{"compound": "ZrSi₂O₆(110) surface", "space_group": "C2/c", "method": "r2SCAN", "E_vac − E_VBM [eV]": 7.16}
{"compound": "RaCu₂O₂(100) surface", "space_group": "I4₁/amd", "method": "r2SCAN", "E_vac − E_VBM [eV]": 3.19}
{"compound": "ZnCN2", "space_group": "I-42d", "system": "(110) surface", "method": "r2SCAN", "E_vac − E_VBM [eV]": 6.31}
{"compound": "TlLaF₄(001) surface", "space_group": "P4/mmm", "method": "r2SCAN", "E_vac − E_VBM [eV]": 6.41}
{"compound": "Mg₂CdO₃(101̄2) surface", "space_group": "P3̄m1", "method": "r2SCAN", "E_vac − E_VBM [eV]": 5.26}
{"compound": "NaBiF₄(101) surface", "space_group": "P4/mmm", "method": "r2SCAN", "E_vac − E_VBM [eV]": 7.45}
{"compound": "YSc3O6", "space_group": "P21/m", "system": "(30-1) surface", "method": "r2SCAN", "E_vac − E_VBM [eV]": 6.22}
{"compound": "stannite Cu₂CdGeTe₄(001) surface", "method": "r2SCAN+rVV10", "E_vac − E_VBM [eV]": 4.83}